Computed values

Crystal; Symmetry; System; Functional; Remark; Result
amorphous In-Ga-Zn oxide (In:Ga:Zn = 1:3:6); -; "Zn atom (bonded to 4 O; 3.16 Å from the defect) at an O vacancy (charge +2; the missing O was bonded to 1 In and 3 Zn; nearest metals Zn at 2.2 Å, In at 2.4 Å, Zn at 2.8 Å, Ga at 3.0 Å and Zn at 3.0 Å)"; DFT-r2SCAN; "not checked against measurements; a learned potential made the glass; without the cell's charged background, about 0.2 eV higher per unit of positive charge; with the core hole its sign may differ"; "initial-state chemical shift of the Zn 1s binding energy from its mean in the defect-free film 0.13 eV; initial-state ΔBE(Zn 1s) vs. the same atom without the defect -0.10 eV"
amorphous InGaZnO_x (In/Ga/Zn molar ratio 2/1/1); -; "In atom (bonded to 5 O and 1 H; to 6 O without the defect; 2.02 Å from the defect) at an O vacancy holding two H (charge 0; as two H on metals; the missing O was bonded to 2 In and 2 Zn; nearest metals Zn at 2.0 Å, In at 2.1 Å, In at 2.2 Å, Zn at 2.5 Å and Zn at 3.4 Å)"; DFT-r2SCAN; "such values missed their lab check, which had only other elements; a learned potential made the glass"; "nuclear quadrupole interaction constant C_Q(¹¹⁵In) -107 MHz; EFG tensor asymmetry 0.35"
gas-phase reaction AlMe3 + H2S → AlMe2(SH) + CH4; -; -; transition-state theory on r2SCAN-D4//PBE0-D3(BJ); "not checked against measurements; the barrier from the reactants' complex may be much higher"; "log10(k_obs/s⁻¹) under pseudo-first-order conditions, 100 Pa co-reactant, 200 °C 2.9; log10(k_obs/s⁻¹) under pseudo-first-order conditions, 100 Pa co-reactant, 300 °C 2.9; log10(k_obs/s⁻¹) under pseudo-first-order conditions, 100 Pa co-reactant, 400 °C 2.9"
amorphous Si3N4 with surface densities of 4.3 NH2 and 4.3 NH per nm²; -; "reaction N-H* + Hf(NMe2)4 → N-Hf(NMe2)3* + HNMe2 (Hf(NMe2)4 = tetrakis(dimethylamido)hafnium) at a full inhibitor layer of HCOOH (bound by HCOOH + NH2* → CHO2* + NH3; 4.3 per nm²), 1.16 nm² cell, gas at 10 Pa"; transition-state theory on ωB97M-V//r2SCAN+rVV10; "not checked against measurements; an unconfirmed saddle; its edge-sharing tetrahedra may be unusually reactive; one patch of a glass that a learned potential made; the separated products may be too high; the slab has a lower form; with estimated vibrations"; "log10 of the net rate per site in s⁻¹ at 150 °C, ignoring competing reactions 0.1; log10 of the net rate per site in s⁻¹ at 250 °C, ignoring competing reactions -0.8; log10 of the net rate per site in s⁻¹ at 350 °C, ignoring competing reactions -1.3"
4H-SiC; P63mc, no. 186; Be–H defect pair (Be_Si–H_i), 4H polytype, charge -1, nearly C3v symmetry, local vibrational mode: the 2nd highest of 4, mostly of atoms other than the defect's H and Be, in a phonon gap; PBEsol at r2SCAN's lattice; its lab check passed, but had no case like this; ω_harm 700 cm-1
amorphous GaZnO_x (Ga/Zn = 1/1); -; "O atom (neighbours Ga at 1.90 Å (which has 3 O), Zn at 1.99 Å (4 O), Zn at 2.04 Å (4 O), Zn at 2.13 Å (4 O); 3.44 Å from the defect) at an O vacancy (charge +1; the missing O was bonded to 1 Ga and 3 Zn; nearest metals Ga at 1.9 Å, Zn at 2.5 Å, Zn at 2.6 Å, Zn at 2.7 Å and Ga at 3.6 Å)"; HSE06 on r2SCAN geometries; "not checked against measurements; a learned potential made the glass; this form is never the stable one in HSE06"; "A_iso(¹⁷O) -79.0 MHz; ¹⁷O hyperfine principal value (smallest in magnitude) -65.0 MHz; oxygen-17 principal hyperfine parameter A of intermediate magnitude -66.0 MHz; principal ¹⁷O HFCC (largest in magnitude) -104 MHz"
monoclinic HfO2; -; Ru substituting for Hf (RuHf), net spin 1 μB at charge -3 and 0 μB at charge -4, in a metastable form at charge -3; HISS; "one charge is never the lowest (negative U); a lower electronic state was found; one vibration describes it poorly; such values missed their lab check"; "Huang–Rhys factor on the q = -3 potential energy surface, starting from the q = -4 structure 66; effective harmonic phonon energy of the q = -3 potential energy curve in the -3/-4 configuration coordinate diagram 25 meV; Huang–Rhys factor on the q = -4 potential energy surface, starting from the q = -3 structure 73; effective harmonic phonon energy of the q = -4 potential energy curve in the -3/-4 configuration coordinate diagram 25 meV"
CH3CH2CHC adsorbed on N/Ti-terminated TiN(100); -; -; rev-vdW-DF2; -; "net adsorbate charge (Bader partitioning of the electron density) -0.20 e; ΔWF on adsorption, 1.07 nm² per adsorbate 0.10 eV; highest harmonic vibrational frequency of the adsorbate 3002 cm-1"